Simulation summary

RPBE//r2SCAN+rVV10 run on amorphous InGaZnO4 with 6.9 OH/nm², reaction O-H* + O-Si(SiCl3)Cl2* → (O)2Si(SiCl3)Cl* + HCl (later ligand exchange; following O-H* + Si2Cl6 → O-Si(SiCl3)Cl2* + HCl; the grafted Si is bonded to one O of the surface; SiCl3 = trichlorosilyl), periodic surface cell, 1.16 nm² (remark: not checked against measurements; may be largely strain; one patch of a glass that a learned potential made) finished: reaction energy ΔEr to the isolated products = 0.08 eV, ΔE(ads. products), pre-desorption reaction energy = -0.04 eV, ΔE_des of the gaseous product = 0.12 eV
rev-vdW-DF2 run on the reaction SiH4* + F* → SiH3* + HF* on Mo(110) precovered with 7.1 F per nm², 1.12 nm² cell (remark: not checked against measurements; the layer rearranges into a higher form than its reference, and a lower one may exist; an adsorbed state may be short-lived; it may split as it lands) finished: reaction energy E_rxn, non-interacting separate adsorbates = 0.88 eV
optB88-vdW//rev-vdW-DF2 run on dissociation step *CHCCH → *CHC + *CH on the (100) facet of TiN terminated by both N and Ti (remark: not checked against measurements) finished: reaction energy E_rxn, non-interacting separate adsorbates = 1.30 eV
rev-vdW-DF2 run on cleavage of fluorine from surface-bound SiH2F, with SiH2 and F both staying adsorbed, on Mo3Si(110) terminated by silicon (remark: not checked against measurements) finished: reaction energy E_rxn, non-interacting separate adsorbates = 0.04 eV